Calculated properties

Task: estimate the ωB97X-D3(BJ) result for the transition state of the gas-phase ligand exchange Pt(CH2CHCH2)2 + SiH2Cl2 → Pt(CH2CHCH2)Cl + SiH2ClCH2CHCH2 (singlet path, step 1 of 2).
Answer: Pt-C distance (bond that the reaction breaks) 2.15 Å, Pt-C Mayer bond order (bond that the reaction breaks) 1.61, Si-Cl distance (bond that the reaction breaks) 2.17 Å, Si-Cl Mayer bond order (bond that the reaction breaks) 0.95, Pt-Cl distance (bond that the reaction forms) 2.80 Å and Pt-Cl Mayer bond order (bond that the reaction forms) 0.18

Q: What does ωB97X-D3(BJ) give for the transition state of the gas-phase silylation Pt(CH3)2(CO)2 + SiH4 → Pt(SiH3)(CH3)(CO)2 + CH4 (singlet path, step 1 of 2)?
A: The Pt-C distance (bond that the reaction breaks) is 2.10 Å, the Pt-C Mayer bond order (bond that the reaction breaks) is 0.83, the H-Si distance (bond that the reaction breaks) is 1.70 Å, the H-Si Mayer bond order (bond that the reaction breaks) is 0.63, the Pt-Si distance (bond that the reaction forms) is 2.55 Å and the Pt-Si Mayer bond order (bond that the reaction forms) is 0.40.

Q: What does PBE0-D3(BJ) give for gaseous PtMe2(PMe3)2?
A: The Pt-C distance (centre to ligand) is 2.095 Å, the Pt-P distance (centre to ligand) is 2.267 Å, the intrinsic atomic orbital charge on the central Pt is 0.33 e and the Bader charge on the central Pt is 0.01 e.

Task: estimate the ωB97X-D3(BJ) result for the gas-phase ligand exchange Pt(MeCp)(CH3)3 + AlCl3 → Pt(MeCp)(CH3)2Cl + Al(CH3)Cl2.
Answer: Pt-C distance (reacting bond in the first reactant) 2.05 Å, Pt-C Mayer bond order (reacting bond in the first reactant) 0.95, Hirshfeld charge on the Pt in the first reactant 0.49 e, Al-Cl distance (reacting bond in the second reactant) 2.07 Å, Al-Cl Mayer bond order (reacting bond in the second reactant) 1.27 and Hirshfeld charge on the Al in the second reactant 0.54 e

Task: estimate the ωB97X-D3(BJ) result for the transition state of the gas-phase ligand exchange Pt(CH3)3Cp + AlH3 → PtH(CH3)3 + AlH2Cp (singlet path, step 1 of 2).
Answer: Pt-C distance (bond that the reaction breaks) 2.32 Å, Pt-C Mayer bond order (bond that the reaction breaks) 0.99, Al-H distance (bond that the reaction breaks) 1.59 Å, Al-H Mayer bond order (bond that the reaction breaks) 0.83, Pt-H distance (bond that the reaction forms) 2.68 Å and Pt-H Mayer bond order (bond that the reaction forms) 0.10

Q: What does ωB97X-D3(BJ) give for the transition state of the gas-phase ligand exchange Pt(MeCp)(CH3)3 + BCl3 → Pt(MeCp)(CH3)2Cl + BCl2CH3 (reaction path with 2S+1 = 1)?
A: The Pt-C distance (breaking bond) is 3.04 Å, the Pt-C Mayer bond order (breaking bond) is 0.13, the B-Cl distance (breaking bond) is 1.92 Å, the B-Cl Mayer bond order (breaking bond) is 0.88, the Pt-Cl distance (forming bond) is 3.03 Å and the Pt-Cl Mayer bond order (forming bond) is 0.27.

Q: What does ωB97X-D3(BJ) give for the precursor complex in the gas-phase ligand metathesis of Pt(CH₂CHCH₂)₂ with Al(CH₃)₃ giving Pt(CH₂CHCH₂)(CH₃) and Al(CH₂CHCH₂)(CH₃)₂ (calculated as a singlet)?
A: The Pt-C distance (bond that the reaction breaks) is 2.13 Å, the Pt-C Mayer bond order (bond that the reaction breaks) is 1.79, the Al-C distance (bond that the reaction breaks) is 1.98 Å, the Al-C Mayer bond order (bond that the reaction breaks) is 1.02, the Pt-C distance (bond that the reaction forms) is 3.25 Å and the Pt-C Mayer bond order (bond that the reaction forms) is 0.05.

Task: estimate the ωB97X-D3(BJ) result for the gas-phase ligand exchange Pt(MeCp)(CH3)3 + AlCl3 → Pt(CH3)3Cl + Al(MeCp)Cl2.
Answer: Pt-C distance (reacting bond in the first reactant) 2.31 Å, Pt-C Mayer bond order (reacting bond in the first reactant) 1.36, Hirshfeld charge on the Pt in the first reactant 0.49 e, Al-Cl distance (reacting bond in the second reactant) 2.07 Å, Al-Cl Mayer bond order (reacting bond in the second reactant) 1.27 and Hirshfeld charge on the Al in the second reactant 0.54 e

Q: What does ωB97X-D3(BJ) give for gaseous Pt(CO)3(NH3) (name: amminetricarbonylplatinum)?
A: The Pt-C distance (center to ligand) is 1.940 Å, the Pt-N distance is 2.507 Å, the C-Pt-C angle is 116 degrees, the smallest C-Pt-N angle is 101 degrees and the largest C-Pt-N angle is 102 degrees.

Task: estimate the ωB97X-D3(BJ) result for gaseous Pt(CO)2⁺ (doublet, cation of: dicarbonylplatinum).
Answer: Pt-C distance (center to ligand) 1.986 Å and C-Pt-C angle 180 degrees

Task: estimate the ωB97X-D3(BJ) result for the product complex of the gas-phase ligand exchange Pt(MeCp)(CH3)3 + AlH(CH3)2 → PtH(MeCp)(CH3)2 + Al(CH3)3 (calculated as a singlet).
Answer: Pt-C distance (bond that the reaction breaks) 3.80 Å, Pt-C Mayer bond order (bond that the reaction breaks) 0.00, Al-H distance (bond that the reaction breaks) 2.03 Å, Al-H Mayer bond order (bond that the reaction breaks) 0.17, Pt-H distance (bond that the reaction forms) 1.56 Å and Pt-H Mayer bond order (bond that the reaction forms) 0.69

Q: What does ωB97X-D3(BJ) give for the gas-phase insertion Pt(MeCp)(CH3)3 + SiH2 → Pt(SiH2CH3)(MeCp)(CH3)2?
A: The Pt-C distance (broken bond, in the product) is 3.45 Å, the Pt-C Mayer bond order (broken bond, in the product) is 0.00, the Pt-Si distance (new bond in the product) is 2.29 Å, the Pt-Si Mayer bond order (new bond in the product) is 0.93, the Si-C distance (new bond in the product) is 1.88 Å and the Si-C Mayer bond order (new bond in the product) is 1.10.

Task: estimate the ωB97X-D3(BJ) result for the product complex of the gas-phase ligand exchange Pt(MeCp)(CH3)3 + AlH3 → PtH(CH3)3 + AlH2(MeCp) (calculated as a singlet).
Answer: Pt-C distance (bond that the reaction breaks) 2.49 Å, Pt-C Mayer bond order (bond that the reaction breaks) 0.48, Al-H distance (bond that the reaction breaks) 3.67 Å, Al-H Mayer bond order (bond that the reaction breaks) 0.00, Pt-H distance (bond that the reaction forms) 1.54 Å and Pt-H Mayer bond order (bond that the reaction forms) 0.85

Q: What does ωB97X-D3(BJ) give for an intermediate of the gas-phase ligand exchange Pt(MeCp)(CH3)3 + Al(CH3)3 → Pt(CH3)4 + Al(MeCp)(CH3)2 (on the singlet surface, new bonds made with the old ones still present)?
A: The Pt-C distance (bond that the reaction breaks) is 2.56 Å, the Pt-C Mayer bond order (bond that the reaction breaks) is 0.39, the Al-C distance (bond that the reaction breaks) is 2.08 Å, the Al-C Mayer bond order (bond that the reaction breaks) is 0.73, the Pt-C distance (bond that the reaction forms) is 2.33 Å and the Pt-C Mayer bond order (bond that the reaction forms) is 0.40.

Q: What does ωB97X-D3(BJ) give for the transition state of the gas-phase ligand exchange Pt(CH3)3Cp + SiH2Cl2 → Pt(CH3)2CpCl + SiH2ClCH3 (reaction path with 2S+1 = 1)?
A: The Pt-C distance (breaking bond) is 2.60 Å, the Pt-C Mayer bond order (breaking bond) is 0.22, the Si-Cl distance (breaking bond) is 2.46 Å, the Si-Cl Mayer bond order (breaking bond) is 0.55, the Pt-Cl distance (forming bond) is 3.07 Å and the Pt-Cl Mayer bond order (forming bond) is 0.30.

Task: estimate the ωB97X-D3(BJ) result for the reactant complex of the gas-phase ligand exchange Pt(MeCp)(CH3)3 + AlH(CH3)2 → PtH(MeCp)(CH3)2 + Al(CH3)3 (singlet).
Answer: Pt-C distance (bond that the reaction breaks) 2.03 Å, Pt-C Mayer bond order (bond that the reaction breaks) 1.00, Al-H distance (bond that the reaction breaks) 1.68 Å, Al-H Mayer bond order (bond that the reaction breaks) 0.46, Pt-H distance (bond that the reaction forms) 1.71 Å and Pt-H Mayer bond order (bond that the reaction forms) 0.43

Q: What does PBE0-D3(BJ) give for gaseous PtCl2(CO)2?
A: The Pt-C distance (centre to ligand) is 1.88 Å, the Pt-Cl distance (centre to ligand) is 2.279 Å, the intrinsic atomic orbital charge on the central Pt is 0.80 e and the Bader charge on the central Pt is 0.75 e.

Q: What does ωB97X-D3(BJ) give for the gas-phase ligand exchange Pt(MeCp)(CH3)3 + SiH2Cl2 → PtH(MeCp)(CH3)2 + SiHCl2CH3?
A: The Pt-C distance (reacting bond in the first reactant) is 2.05 Å, the Pt-C Mayer bond order (reacting bond in the first reactant) is 0.95, the Hirshfeld charge on the Pt in the first reactant is 0.49 e, the Si-H distance (reacting bond in the second reactant) is 1.47 Å, the Si-H Mayer bond order (reacting bond in the second reactant) is 0.94 and the Hirshfeld charge on the Si in the second reactant is 0.35 e.

Q: What does ωB97X-D3(BJ) give for the reaction of Pt(CH₂CHCH₂)₂ with SiH₄ to form Pt(CH₂CHCH₂)(SiH₃) and CH₃CHCH₂ in the gas phase?
A: The Pt-C distance (reacting bond in the first reactant) is 2.11 Å, the Pt-C Mayer bond order (reacting bond in the first reactant) is 1.77, the Hirshfeld charge on the Pt in the first reactant is 0.27 e, the H-Si distance (reacting bond in the second reactant) is 1.48 Å and the H-Si Mayer bond order (reacting bond in the second reactant) is 0.96.

Task: estimate the ωB97X-D3(BJ) result for the transition state of the gas-phase insertion Pt(CH3)2(cod) + SiCl2 → Pt(SiCl2CH3)(CH3)(cod) (singlet path; cod: 1,5-cyclooctadiene).
Answer: Pt-C distance (breaking bond) 2.30 Å, Pt-C Mayer bond order (breaking bond) 0.63, Pt-Si distance (forming bond) 2.27 Å, Pt-Si Mayer bond order (forming bond) 0.82, Si-C distance (forming bond) 2.49 Å and Si-C Mayer bond order (forming bond) 0.42

Task: estimate the ωB97X-D3(BJ) result for the transition state for the gas-phase protolysis reaction Pt(CH₂CHCH₂)₂ + N₂H₄ → Pt(CH₂CHCH₂)(NH₂NH) + CH₃CHCH₂ (reaction path with 2S+1 = 1).
Answer: Pt-C distance (breaking bond) 2.23 Å, Pt-C Mayer bond order (breaking bond) 0.77, H-N distance (breaking bond) 1.40 Å, H-N Mayer bond order (breaking bond) 0.35, Pt-N distance (forming bond) 2.04 Å and Pt-N Mayer bond order (forming bond) 0.71

Task: estimate the ωB97X-D3(BJ) result for the transition state of the gas-phase protolysis Pt(CH3)2(cod) + HCl → Pt(CH3)(cod)Cl + CH4 (singlet path; cod: 1,5-cyclooctadiene).
Answer: Pt-C distance (breaking bond) 2.22 Å, Pt-C Mayer bond order (breaking bond) 0.55, H-Cl distance (breaking bond) 1.66 Å, H-Cl Mayer bond order (breaking bond) 0.43, Pt-Cl distance (forming bond) 3.10 Å and Pt-Cl Mayer bond order (forming bond) 0.21

Q: What does ωB97X-D3(BJ) give for the reactant complex of the gas-phase ligand exchange Pt(CH3)3Cp + AlH3 → PtH(CH3)2Cp + AlH2(CH3) (singlet)?
A: The Pt-C distance (bond that the reaction breaks) is 2.04 Å, the Pt-C Mayer bond order (bond that the reaction breaks) is 0.97, the Al-H distance (bond that the reaction breaks) is 1.70 Å, the Al-H Mayer bond order (bond that the reaction breaks) is 0.47, the Pt-H distance (bond that the reaction forms) is 1.72 Å and the Pt-H Mayer bond order (bond that the reaction forms) is 0.44.

Q: What does ωB97X-D3(BJ) give for the gas-phase ligand exchange Pt(CH3)2(cod) + Si2H6 → PtH(CH3)(cod) + CH3SiH2SiH3 (cod: 1,5-cyclooctadiene)?
A: The Pt-C distance (reacting bond in the first reactant) is 2.06 Å, the Pt-C Mayer bond order (reacting bond in the first reactant) is 0.93, the Hirshfeld charge on the Pt in the first reactant is 0.36 e, the Si-H distance (reacting bond in the second reactant) is 1.49 Å, the Si-H Mayer bond order (reacting bond in the second reactant) is 0.95 and the Hirshfeld charge on the Si at the reaction site in the second reactant is 0.2 e.